DFT results

With r²SCAN+rVV10, fully quasi-harmonic, we obtain for BeCN2 (Cm) a fully quasi-harmonic mean linear thermal expansivity at T = 300 K computed with r2SCAN of 6.8 ×10⁻⁶ K⁻¹.